Simulation summary

formula	space group	method	result
tetragonal CsBeAs	P4/nmm, #129	WC	m_h* (harmonic average over directions) 0.209 m_0; G_VRH 11.03 GPa; Hill Young's modulus E_H 24.22 GPa; total-energy difference E − E_C2/m 95.52 meV atom⁻¹; ν_H 0.098
BeCd2Se3	Cc	DFT (PBEsol)	m_h* (harmonic average over directions) 0.325 m_0; G_VRH 23.32 GPa; Hill Young's modulus E_H 61.82 GPa; ν_H 0.325; longitudinal acoustic velocity (polycrystalline average) 4.044 km/s
orthorhombic HfSn2GeO8	Cmm2, #35	DFT-LDA	m_h* (harmonic average over directions) 1.577 m_0
orthorhombic Y2SSe2	Immm, #71	MVS	m_h* (harmonic average over directions) 0.475 m_0